r²SCAN gives rhombohedral Al1 Ga3 In3 P7 in R3m an E_f of -0.5 eV atom⁻¹.
LDA predicts that GaScInN3 in Imm2 (remark: doubtful: it includes the strain energy of another functional's geometry) has an E_f of -0.8 eV atom⁻¹.
HSE gives cubic Ba1 Sr1 Zn1 in F-43m an E_f of 0.0 eV atom⁻¹.
r²SCAN predicts that tetragonal Ge2 La1 Si1 Ti1 in I-4m2 has an E_f of -0.5 eV atom⁻¹.
vdW-DF-cx gives rhombohedral Ba2 Co1 Ga1 in R3m an E_f of -0.1 eV atom⁻¹.
rev-vdW-DF2 predicts that rhombohedral Mg1 Pb3 Se2 Te2 in R3m (remark: doubtful: it includes the strain energy of another functional's geometry) has an E_f of -0.6 eV atom⁻¹.
BLYP gives hexagonal Co2 In3 Zr3 in P-62m (remark: doubtful: it includes the strain energy of another functional's geometry) an E_f of -0.3 eV atom⁻¹.
HSE gives trigonal Ca1 Ga2 Pt2 Sc1 in P-3m1 (remark: doubtful: it includes the strain energy of another functional's geometry) an E_f of -1.1 eV atom⁻¹.